Simulation summary

clean W(110), reaction Hf(NMe2)4 → Hf(NMe2)3* + NMe2* (Hf(NMe2)4 = tetrakis(dimethylamido)hafnium) at a full inhibitor layer of butanal (bound by butanal → C4H7O* + ½ H2; 4.0 per nm²), less one molecule per cell,, 1.48 nm² supercell / r2SCAN+rVV10 (remark: not checked against measurements) / transition-state energy relative to the separated reactants: -0.85 eV / transition-state energy relative to the adsorbed state: 0.33 eV / change in transition-state energy due to the inhibitor (inhibited − uninhibited, most favorable site on each): 2.73 eV / reaction energy from the separated reactants to the adsorbed products: -1.19 eV